DFT results

Formula & Symmetry & Case & experiment & Functional & Result \\
\hline
GaAlNAs & P3m1 & neutral point defect Ga_N, pure-element reservoirs, 36-atom supercell & - & PBEsol & defect formation energy 1.9 eV \\
SnGe3S6Se2 & R-3m & - & - & PET-OMAD-S (machine-learned potential) & Debye temperature Θ_D from the average sound velocity 314.1 K \\
marcasite-type FeSe2 & Pnnm & (100) surface, 21.2 Å film & - & LDA & workfunction 4.9 eV \\
Al & Fm-3m & - & bulk modulus 70 GPa (approximate) & PET-OMat-S (machine-learned potential) & K_0 76 GPa \\